compound & space group & theory & mean distance from Ba to its 3 nearest neighbours [Å] \\
\hline
Ba2Ra4As3I3 & P-1 & HSE06 & 3.277 \\
Ba$_{4}$Ra$_{2}$As$_{3}$I$_{3}$ & No. 2 & HSE06 & 3.271 \\